Calculated properties

K2NaAlAs2 (space group Ibam) by r²SCAN+rVV10 → shear elastic modulus 17 GPa, Young's modulus of elasticity 42 GPa
Cu2 Li1 Sn1 (space group P63/mmc, No. 194) by DFT (r2SCAN) → shear elastic modulus 50 GPa, Young's modulus of elasticity 125 GPa
In4 O9 Sb2 (space group Pbam, No. 55) by DFT (r2SCAN) → shear elastic modulus 37 GPa, Young's modulus of elasticity 96 GPa
F1 Nb1 O4 Zr1 (space group Cc, No. 9) by DFT (r2SCAN) → shear elastic modulus 51 GPa, Young's modulus of elasticity 129 GPa